Computed values

Fe on C's site in 3C-SiC (F-43m) (charge +2, 2 unpaired electrons, Fe relaxed off the site, like an interstitial beside a vacancy, no free-carrier scattering, 1e20 defects/cm³) was studied in PBEsol (partly with r2SCAN force constants) + T-matrix and Boltzmann transport (remark: the same calculation in r2SCAN missed its lab check on dopants that give free carriers; the defect's scattering is probably a little low; leaves out scattering by the defect's spin or reorientation; may not be converged in the phonon mesh; from a small supercell, whose images affect the defect strongly; rough, as it relaxed to another structure than r2SCAN's; that move may be an artifact of one k-point; rough, as its distortion may be an artifact of one k-point; sensitive to a small gap between the defect's levels), where its κ_lat(200 K) equals 199 W/m·K, its κ_lat(400 K) equals 120 W/m·K and its κ_lat(600 K) equals 90.1 W/m·K.
Within r2SCAN+rVV10, BuSH adsorbed on β-Si3N4(0001) with 6.0 NH2 and 6.0 NH per nm² (0.67 intact molecules per nm²) is found to have a surface deformation energy of 0.01 eV, an adsorbate distortion energy of 0.01 eV, an interaction energy between the deformed adsorbate and the deformed surface of -0.54 eV and an adsorption energy contribution from nonlocal vdW correlation of -0.30 eV.
Within rev-vdW-DF2, solid RhF6 (molecular crystal, space group Pnma, 4 formula units per primitive cell, hypothetical packing copied from the Ir analogue) (remark: this method missed its lab check on differences between like compounds) is found to have a ΔZPE of sublimation of -2.0 kJ/mol.
t-ZrO2 (space group P42/nmc) co-doped with 6.25% Gd and 6.25% Sc on cation sites plus 3.12% compensating V_O per O site (fully relaxed, single Zr28Gd2Sc2O62 SQS) was studied in r2SCAN+rVV10, where its mass density equals 6.092 g/cm3 and its effective frequency of the polar phonons equals 248 cm-1.
Within HSE06 at r2SCAN's lattice, B on Mg's site next to interstitial H in MgO (Fm-3m) (charge 0, C3v symmetry, local vibrational mode: the 3rd highest of 4) (remark: its lab check passed, but had no case like this) is found to have an ω_harm of 888 cm-1.
Within PBE0-D3(BJ)/SMD//B3LYP-D4, Si-O cleavage by aqueous acetic acid in a Si(OH)F2-OSiH3 cluster representing SiO2 (plus 3 explicit H2O, etchant conc. 1 M, proceeding associatively) (remark: this method missed its lab check) is found to have a free energy of activation ΔG_act (25 °C, max. rise from reactants or any prior minimum) of 78.1 kJ/mol and a log10 of the reaction rate per bond in 1/s from the Eyring equation at 25 °C with 1 M etchant of -0.9.
Within ωB97M-V/SMD//B3LYP-D4, the aqueous TaO(OH)2-OTaO(OH)2 + HCl reaction (Ta–O cleavage, Ta2O5 cluster model) (3 more waters included explicitly, 1 mol dm⁻³ etchant with its components already associated, metal first takes up the new ligand) (remark: this method missed its lab check; includes the metal's uptake of water; the metal may hold too few waters; forms with a further bridge, which can be much lower, were left out) is found to have a G(reactant complex) − G(separated reactants) at 25 °C of -92.5 kJ/mol, a Gibbs free energy of the first transition state (Ta-Cl bond formation) relative to the separated reactants at 25 °C of -57.1 kJ/mol, a G_rel of the intermediate after coordination of a new non-water ligand to the metal and before bond cleavage (25 °C, reference: separated reactants) of -91.2 kJ/mol and a Gibbs free energy of the product complex relative to the separated reactants at 25 °C of -67.6 kJ/mol.
An In atom (bonded to 6 O; to 5 O without the defect; 3.18 Å from the defect) at interstitial H (charge -1; as a hydroxyl; nearest metals Ga at 2.5 Å, In at 2.7 Å, Ga at 3.2 Å, In at 3.2 Å and Ga at 3.5 Å) in amorphous In-Ga-Zn-O (In:Ga:Zn = 2:2:1) was studied in LAK on r2SCAN geometries (remark: such values missed their lab check, which had only other elements; a learned potential made the glass; it may ionize in a larger cell; metals trap two of the electrons, and in HSE06 such forms are almost never as stable as charge +1; includes a lasting rearrangement of the glass), where its quadrupole coupling constant C_Q of ¹¹⁵In equals 183 MHz.
An O atom (of a hydroxyl; neighbours Zn at 1.99 Å (which has 5 O), Ga at 2.01 Å (5 O), Zn at 2.25 Å (4 O); H at 0.989 Å; 0.99 Å from the defect) at interstitial H (charge +1; as a hydroxyl; nearest metals Ga at 2.5 Å, Zn at 2.5 Å, Zn at 2.7 Å, Ga at 2.7 Å and Ga at 2.8 Å) in amorphous InGaZnO4 was studied in HSE06 on r2SCAN geometries (remark: such values missed their lab check; a learned potential made the glass; includes a lasting rearrangement of the glass), where its ¹⁷O quadrupolar coupling constant C_Q equals -4.87 MHz and its η (EFG) equals 0.81.
Within HISS, Re on Hf's site in monoclinic HfO2 (P21/c) (net spin 0 μB at charge -3 and 1 μB at charge -4, in a metastable form at charge -3) (remark: one charge is never the lowest (negative U); a lower electronic state was found; such barriers missed their lab check, and real ones can be far lower) is found to have an electron capture barrier E_b (classical, CCD, initial charge state q = -3) of 0.06 eV and a Marcus activation energy for electron capture by the defect in charge state -3 of 0.06 eV.
Within rev-vdW-DF2, an ordered monolayer of the thiol C11H24OS (R-SH → RS* + ½ H2, R = 11-hydroxyundecyl) on unmodified molybdenum (110) (remark: this kind of calculation missed its lab check) is found to have a most stable coverage by energy per molecule (among 3.58, 4.09 and 4.77) of 3.58 molecules/nm².
Within ωB97M-V//ωB97X-D3(BJ), the gas-phase protolysis Ni(CH2CHCH2)Cp + HCl → NiCpCl + CH3CHCH2 (remark: this method missed its lab check on transition metals' reaction enthalpies) is found to have a ΔH of reaction at 298 K of -75.2 kJ/mol, a ΔG_r at 1 bar and 100 °C of -92.7 kJ/mol, a ΔG_r at 1 bar and 200 °C of -96.9 kJ/mol, a ΔG_r at 1 bar and 300 °C of -100.8 kJ/mol and a ΔG_r at 1 bar and 400 °C of -104.5 kJ/mol.
polar orthorhombic Hf0.5Zr0.5O2 whose cation sites are 3.12% La and 3.12% Ga, with 1.56% of the O sites vacant to compensate (zero stress, single Hf15Zr15LaGaO63 SQS, single domain, axis 1 ∥ long axis, axis 3 ∥ P (fluorite reference)) was studied in PBEsol (remark: not checked against measurements), where its elastic stiffness C11 equals 349 GPa, its elastic stiffness C22 equals 343 GPa, its elastic stiffness C33 equals 340 GPa, its elastic stiffness C23 equals 111 GPa, its elastic stiffness C13 equals 104 GPa and its elastic stiffness C12 equals 135 GPa.
Within r2SCAN with HSE06 band edges, the point defect B(Y) in bixbyite Y2O3 (site 8a, first shell 6 × O at 2.28 Å on average, μ_i = μ_i(elemental)) (remark: not checked against measurements) is found to have a defect formation energy with E_F halfway between the VBM and CBM of 5.56 eV and a defect charge state q (E_F at midgap) of 0.00 e.
Within r2SCAN on r2SCAN+rVV10 geometries, a surface Si atom (bonded to 3 O, and to O of the adsorbate; 1.4 Å below the adsorbate-free surface's top heavy atom) beside reacted atomic O (turned into HO2 (with OH from the slab, on Si)) on α-cristobalite SiO2(101) with 4.9 Q³ silanols/nm² (0.61 nm⁻² coverage) (remark: other products may be lower) is found to have a Q_Bader of Si (ground state) of 3.22 e and a QTAIM charge of Si in the presence of the core hole, including the hole's charge of 3.47 e.
the gas-phase dissociative ionization e⁻ + (SiMeCl2)2 → SiMeCl2⁺ + SiMeCl2 + 2 e⁻ (parent molecule: 1,1,2,2-tetrachloro-1,2-dimethyldisilane) was studied in CCSD(T)//ωB97X-D3(BJ) (remark: not checked against measurements), where its thermochemical threshold at 0 K equals 10.69 eV.
Within B2GP-PLYP-D3(BJ)//ωB97X-D3(BJ), gaseous BCl3(SMe2) (name: trichloro(dimethyl sulfide)boron) (remark: not checked against measurements) is found to have a vertical IE of 10.25 eV, an adiabatic ionization potential (cation consists of loosely bound fragments) of 8.87 eV, an adiabatic electron affinity (anion is a weakly bound complex of fragments) of 0.84 eV and a VDE of the anionic complex of weakly interacting fragments of 4.39 eV.
A Na(i)-Zn(Si) pair in diamond cubic Si (charge -1, atom: Si with 3 Si at 2.33 to 2.41 Å, 1 Zn at 2.45 Å and 1 Na at 2.72 Å, 2.4 Å from the defect) was studied in HSE06 ΔSCF on r2SCAN geometries (remark: such values missed their lab check; one k-point can split like atoms by about 0.3 eV; the frozen core may make Si's shifts 10 to 20% too large), where its E_B(Si 2p) − E_B(Si 2p, perfect crystal) equals -0.92 eV.
O adatom on a freestanding h-BN monolayer was studied in rev-vdW-DF2 (remark: not checked against measurements), where its binding energy of the free neutral atom to the sheet (positive if bound) equals 1.96 eV.
Within HSE06 on r2SCAN geometries, an O vacancy (charge +1; the missing O was bonded to 2 In and 1 Ga; nearest metals Ga at 1.8 Å, In at 2.2 Å, In at 2.2 Å, Ga at 3.3 Å and Ga at 3.5 Å) in amorphous In-Ga-Zn-O (In:Ga:Zn = 1:1:2) (remark: not checked against measurements; a learned potential made the glass; it may ionize in a larger cell; this form is never the stable one in HSE06) is found to have a square root of the second central moment of the full EPR spectrum due to In, Ga and H hyperfine interactions of 117.5 mT, a second-moment width √M_2 of the full In, Ga and H ESR hyperfine envelope omitting the nucleus with the largest share of M_2 of 58.9 mT and a normalized participation ratio of the spin density (~160-atom cell) of 0.073.
Within RPBE on r2SCAN geometries, Na diffusion by exchange with a vacancy in MoSi2 (#139) (Si-substitutional, in a pair with V_Si, rich limits at Δμ_i = 0 or zero vacancy formation energy, whichever is reached first, without other compounds) (remark: the same calculation in r2SCAN missed its lab check; may not be converged with the cell's size; diffusion in real samples may be far faster) is found to have an E_a for diffusion, equilibrium c_v, Mo-rich of 2.43 eV and an E_a for diffusion, equilibrium c_v, Si-rich of 3.12 eV.
Within transition-state theory on r2SCAN+rVV10 with PBEsol's prefactor, a single Pt atom adsorbed on Pt(110) (remark: this method missed its lab check on barriers; the slab's magnetism may be an artefact) is found to have a surface-diffusion hop rate per path, lowest-barrier direction, 25 °C of 2.4e-06 s⁻¹, a surface-diffusion hop rate per path, lowest-barrier direction, 100 °C of 0.0098 s⁻¹, a surface-diffusion hop rate per path, lowest-barrier direction, 250 °C of 130 s⁻¹ and a surface-diffusion hop rate per path, lowest-barrier direction, 400 °C of 24000 s⁻¹.
Within HSE06 on r2SCAN geometries, a Zn atom (bonded to 4 O; 3.20 Å from the defect) at an O vacancy (charge +2; the missing O was bonded to 2 In, 1 Ga and 1 Zn; nearest metals In at 1.9 Å, Zn at 2.0 Å, Ga at 2.4 Å, In at 2.6 Å and Zn at 3.2 Å) in amorphous In-Ga-Zn-O (In:Ga:Zn = 1:1:4) (remark: such values missed their lab check; a learned potential made the glass) is found to have a C_Q(⁶⁷Zn) of 31.5 MHz.
Within ωB97M-V//ωB97X-D3(BJ), the gas-phase dissociative ionization e⁻ + Ni(OH)(Me-amd) → Ni(OH)⁺ + Me-amd + 2 e⁻ (Me-amd: N,N'-dimethylacetamidinato) (remark: not checked against measurements) is found to have a thermochemical threshold at 0 K of 11.99 eV.